amorphous Ta3N5, one Ar atom; PBE0-D3(BJ) on r²SCAN+rVV10 geometries (remark: not checked against measurements; a learned potential made the glass; in some cells a lower path may be missing, or what the saddle joins is unconfirmed, or the barrier is only a lower bound for its path, or counted from a lower form of the glass); barrier to diffusion (highest point of the easiest path through the glass, relative to the lowest site, median over 5 cells) 4.44 eV